DFT results

(H3O)H2SO4(HSO4)·H2O [P1], NM calculation | DFT-r2SCAN | D_calc 1.89 g cm⁻³
SbSI [I4_1md] | DFT-r2SCAN | D_calc 4.29 g cm⁻³ | cohesive energy (E_coh) 2.56 eV per atom [expt.: SbSI (phase not stated): density = 5.2 g/cm³ (X-ray)]
PbAc2MnO6 [Fm-3m] | r2SCAN+U | D_calc 9.30 g cm⁻³ | total DOS at the Fermi energy 0.051 per eV per atom
ThSnTe [I4/mmm] | DFT-PBE | D_calc 8.87 g cm⁻³ | cohesive energy (E_coh) 4.93 eV per atom | total DOS at the Fermi energy 0.25 per eV per atom
Y2CuAs2 [P6_3/mmc] | DFT-r2SCAN | D_calc 6.19 g cm⁻³ | E_hull (compound itself excluded from the hull) 106 meV atom⁻¹ | cohesive energy (E_coh) 4.92 eV per atom | total DOS at the Fermi energy 0.32 per eV per atom
SrScO2F [Cmcm] | r2SCAN+rVV10 | D_calc 4.61 g cm⁻³ | cohesive energy (E_coh) 6.26 eV per atom
monoclinic wolframite-type CuWO4 [P2/c] | DFT-PBEsol | D_calc 8.00 g cm⁻³ [expt.: CuWO4 (P-1): density = 7.5 g/cm³ (298 K)]
KCo3O4 [Pmn2_1] | r2SCAN+U | D_calc 4.35 g cm⁻³